DFT (PBEsol) predicts that a Hg3SSeTe(11-20) slab in P3m1, No. 156 (thickness t = 4.5 Å) (remark: doubtful: it includes the strain energy of another functional's geometry) has a surface energy of 0.14 J/m².
DFT (PBEsol) predicts that GaInSc2O6 in R3, No. 146 has a calculated band gap of 3.24 eV.
PET-MAD-S 1.6 (machine-learned potential) predicts that an ordered NbAs0.5P0.5(010) slab in Imm2, No. 44 (thickness t = 6.8 Å) has a surface energy of 2.50 J/m².
DFT (PBEsol) gives rock salt lead telluride in Fm-3m, No. 225 (remark: doubtful) a mean electronic relative permittivity of 29.96 and a long-wavelength refractive index (mean over directions) of 5.474. Experiment gives it an electronic permittivity of 32.8 (low temperature) and a refractive index of 5.5 (infrared).
PBE+D4 gives a Ca2BaS3(11-20) slab in P-3m1, No. 164 (thickness t = 6.2 Å) a calculated band gap of 1.46 eV.
DFT (PBE) gives Ta3NbO10 in Pm a mean distance from Ta to its 5 nearest neighbours of 1.939 Å and a mean distance from Nb to its 5 nearest neighbours of 1.937 Å.
DFT (PBE) predicts that the (10-10) surface of Hf2CrN3 in P-3m1 (8.2 Å film) has a mean distance to the nearest neighbour of 2.053 Å, a distance between the film's outermost nuclei of 7.041 Å and a shortest distance between two atoms of 1.835 Å.
PBE+D3(BJ) gives Br_Se (site 3 of 3) in ordered WS0.5Se1.5 in P3m1, No. 156 (8.33% Br doping) a lattice constant a of 3.235 Å, a lattice constant c of 12.75 Å, a mean distance from the doped site to its 3 nearest neighbours of 2.629 Å and a change in volume per atom of 0.490 %.
r2SCAN meta-GGA predicts that LaNaOSe in R3m, No. 160 has a calculated smallest direct gap of 2.573 eV.
DFT-LDA predicts that neutral Vac_Pt (site 3 of 3) in ordered PtGe0.25Si0.75 in Pmn21, No. 31 (relative to the pure elements, supercell of 32 atoms) (remark: doubtful: it includes the strain energy of another functional's geometry) has a defect formation energy of 1.77 eV.
DFT (PBEsol) gives the (010) surface of PtPdSi2 in P21/m (3.6 Å film) a surface energy of 1.44 J/m².
DFT (PBE) predicts that the (110) surface of thortveitite (Sc2Si2O7) in C2/m (5.1 Å film) (remark: doubtful: it includes the strain energy of another functional's geometry) has a surface energy of 0.90 J/m².
DFT (PBEsol) predicts that the (11-20) surface of Cd3ZnS2Se2 in R3m (10.3 Å film) has an ionization potential of 5.80 eV.
DFT-LDA predicts that neutral Na_i in Ni4LaNaSi2 in P-6m2, No. 187 (supercell of 32 atoms) has a density of states within about 0.4 eV of the Fermi level of 0.641 states/eV per atom.
DFT (PBE) gives Nb_Mo in Co6MoTa in P4/mmm, No. 123 (substituted fraction x = 1/4) a substitution energy of -0.63 eV.
DFT (PBEsol) predicts that B_C (next to 4 Si) in Si2C3 in R-3m, No. 166 (16.7% B doping) (remark: doubtful) has a net spin moment of the cell of 0.201 μB and a largest spin moment on one atom of 0.070 μB.
PBE0@PBE gives a (10-10)-oriented surface of lonsdaleite (carbon) (H-capped slab of thickness 17.4 Å) a calculated smallest direct gap of 3.224 eV. Measurements on bulk C (diamond, Fd-3m) find a smallest direct gap of 7.3 eV.
HSE06 hybrid DFT predicts that MgP2TiS6 in C2, No. 5 (remark: not the ground state) has a net moment of 0.20 μB per atom.
PW91 gives neutral Vac_C (site 5 of 6) in SnSi5C6 in Cm, No. 8 (supercell of 24 atoms) a calculated gap between filled and empty levels of 0.000 eV.
DFT (PBE) predicts that Bi_Si in β-silicon nitride (substituted fraction x = 1/12) has a lattice constant a of 7.837 Å, a lattice constant c of 2.993 Å, a mean distance from the doped site to its 4 nearest neighbours of 2.128 Å and a change in volume per atom of 6.190 %.
EAM (force field) predicts that Ag3Cu in Pm-3m, No. 221 has a shear modulus (Hill average) of 36.29 GPa, a Young's modulus (Hill average) of 98.83 GPa, an energy of mixing from Ag and Cu in the Fm-3m structure of 83.36 meV/atom, a Poisson's ratio (Hill average) of 0.362, a longitudinal speed of sound in a polycrystal of 4.057 km/s and a transverse speed of sound in a polycrystal of 1.889 km/s.
DFT-LDA gives Sn2ZnMgO6 in R3, No. 146 a bulk modulus of 171 GPa.
r2SCAN meta-GGA gives an ordered Ge0.25Si0.75(001) slab in P2/m, No. 10 (H-capped slab of thickness 6.7 Å) (remark: doubtful: it includes the strain energy of another functional's geometry) a surface energy relative to the bulk and H2 molecules of 0.230 J/m².
DFT-LDA predicts that a rhombohedral bismuth(10-11) slab (thickness t = 11.3 Å) (remark: doubtful: it includes the strain energy of another functional's geometry) has a surface energy of 0.51 J/m². As measured, Bi (phase not stated) has a mean surface energy of 0.55 J/m² (523 K).
DFT (PBE) gives the (11-20) surface of FePd in R-3m (6.8 Å film) a work function of 4.38 eV.
DFT (PBEsol) predicts that Sr2ZrTiO6 in Amm2 has a volume of 13.1 Å³ per atom.
DFT (PBEsol) gives the (010) surface of YZrPt2 in Amm2 (5.3 Å film) a work function of 3.82 eV.
r2SCAN+D3(BJ) gives O_N in a sheet of boron nitride (substituted fraction x = 1/16) a net spin moment of the cell of 1 μB and a largest spin moment on one atom of 0.040 μB.
DFT (PBE) gives TiSiC2 in P63mc a mean electron mass of 0.36 electron masses.
DFT (PBE) predicts that neutral Vac_I in CsCl-type cesium iodide in Pm-3m, No. 221 (supercell of 32 atoms) (remark: doubtful) has a net spin moment of the cell of 0.935 μB.
r2SCAN meta-GGA predicts that a Cd2BaP2(11-20) slab in P-3m1, No. 164 (thickness t = 6.7 Å) has a surface energy of 0.69 J/m².
SevenNet-l3i5 (machine-learned potential) predicts that ScInAl2O6 in P-3m1 has a bulk modulus of 186 GPa.